{"formula": "a-InGaZnO4", "case": "Zn atom (bonded to 4 O; 3.21 Å from the defect) at interstitial H (charge -1; as a hydroxyl; nearest metals Zn at 2.4 Å, Ga at 2.6 Å, In at 2.6 Å, In at 2.9 Å and Zn at 3.2 Å)", "xc": "r2SCAN", "remark": "such values missed their lab check; a learned potential made the glass; it may ionize in a larger cell; metals trap two of the electrons, and in HSE06 such forms are almost never as stable as charge +1; includes a lasting rearrangement of the glass", "⁶⁷Zn quadrupole coupling C_Q (eQV_zz/h) [MHz]": 14.9, "η (EFG)": 0.59}